r2SCAN+rVV10 predicts that the etch step (*Ge)2(*GeH)Ge(SH) + HF(g) + H2O(g) → (*Ge)2(*GeH)GeF + H2O(g) + H2S(g) (HF replacing SH, with H2O as the proton's relay) on Ge(100) 2×1 with each dimer SH-capped on one atom and H-capped on the other, the SH-capped atoms all on the same side of the row (site atom Ge initially bonded to S (2.26 Å) and three Ge (2.45, 2.46, 2.50 Å), 1.28 nm² supercell) has a germanium-fluorine distance in the transition-state geometry, for the bond that forms of 1.89 Å, an oxygen-hydrogen distance in the transition-state geometry, for the bond that forms of 0.99 Å, a sulfur-hydrogen distance in the transition-state geometry, for the bond that forms of 1.64 Å, an interatomic F-H distance in the activated complex (bond cleaved by the reaction) of 1.70 Å, an interatomic O-H distance in the activated complex (bond cleaved by the reaction) of 1.22 Å and an interatomic Ge-S distance in the activated complex (bond cleaved by the reaction) of 2.61 Å.
r2SCAN+rVV10 gives the etch step (*Ge)2(*SiH)Ge• + SF6(g) → (*Ge)2(*SiH)GeF + SF5(g) (the dangling bond taking F from SF6) on Si0.5Ge0.5(100)-(2×1), with one H on each dimer atom (1.22 nm² cell) (remark: one random arrangement of the alloy) a Ge-F distance at the transition state (a bond that the reaction forms) of 2.33 Å, a fluorine–sulfur separation in the transition state for the bond that breaks of 1.78 Å and a lower limit on the imaginary-mode frequency ν_i at the saddle point of 429 1/cm.